Calculated properties

| crystal | space group | system | method | remark | result |
|---|---|---|---|---|---|
| Ti4CN(100) slab | C2/m | 8.9 Å thick film | DFT-PBE | - | E_vac − EF 3.82 eV |
| CdCuF4 | I4/mcm | - | DFT-PBE | - | total magnetic moment per atom 0.17 μB/atom |
| CdBe4Au3 | R3 | Zn replacing Be (Zn_Be) (13-fold site), doped with 12.5% zinc | DFT (r2SCAN) | - | density of electronic states g(E) within roughly 0.4 eV on either side of the Fermi level 0.200 states/eV per atom |
| body-centered cubic metallic lithium | - | substitutional Zr impurity (Zr_Li), 1 out of 54 | DFT-PBEsol | - | substitution energy E_sub 1.98 eV |
| KNa2AsO4 | I-42m | - | r2SCAN+D3(BJ)-ATM | - | theoretical bandgap 4.40 eV |
| Mg2Ga3AlO8 | Imm2 | Ge substituting for Ga (6-fold site), 1 in 6 | TPSS | - | theoretical maximum gap around the Fermi energy 2.740 eV; theoretical energy gap between occupied and unoccupied states 0.000 eV |
| W3GeSi5 | Cm | - | PET-OMAD-S (machine-learned potential) | - | G_Hill 163.4 GPa; modulus of elasticity (Hill average) 389.2 GPa |
| Fe5PtNi4 | Pmmm | - | MACE-MPA-0 (machine-learned potential) | without LO-TO splitting | highest optical phonon frequency at Γ 245 1/cm |
| HfTaSe4 | P2/m | 2D slab, 1L | PBE+D3(BJ) | - | E_vac − EF 4.79 eV |
| In4TeSeS2 | P3m1 | -1.5% biaxial strain in the (0001) plane, indexed on the ordered cell | HSE06@PBE | - | theoretical maximum gap around the Fermi energy 0.729 eV; theoretical energy gap between occupied and unoccupied states 0.729 eV |
| In6TeSe3S2 | - | P substituting for S in a sheet, 1 in 6 | DFT-PBEsol | - | cell parameter a 6.952 Å; thickness t measured between outermost atomic centres 5.511 Å; average distance from the impurity site to the 3 nearest atoms 2.516 Å; relative change in area per atom 1.011 % |
| W2Mo2Se3Te5 | Pm | Bi replacing Te (Bi_Te) (site 3 of 5), 1 out of 10 | DFT-PBE | - | density of electronic states g(E) within roughly 0.4 eV on either side of the Fermi level 0.369 states/eV per atom |